Calculated properties

r2SCAN+rVV10 run on a-SiO2 (4.1 OH/nm²), gain peak (mostly the O-H stretch of hydrogen-bonded OH bonded to Si) in the infrared difference spectrum (after less before, reacting groups only, field normal to the surface, 20 cm-1 line width) of the step O-H* + O-HfI3* → (O)2HfI2* + HI (earlier: HfI4 binds at O-H and loses I as HI), 1.5 nm² cell (remark: not checked against measurements; one small patch, and a learned potential made the glass; the product may have lower forms) finished: IR band strength gained per cell, quoted for a single line with the same peak height = 1.2 km/mol